Calculated properties

With r2SCAN on HSE06 geometries, we obtain for a defect pair of a Si-for-Zr substitution and a Si-for-Zr substitution (Si_{Zr}–Si_{Zr}) in monoclinic zirconia in P2_1/c, #14 (charge +1, spin 1/2, about C1 symmetry, nucleus: Zr with 7 O at 2.05 to 2.26 Å, 2.21 Å from the atom with the most spin) (remark: the isotropic part is numerically unsure by about 3 MHz; the isotropic part lacks core polarization; in a test radical the isotropic part was over 25% off the all-electron value) an isotropic component of the ⁹¹Zr hyperfine tensor of 10.1 MHz.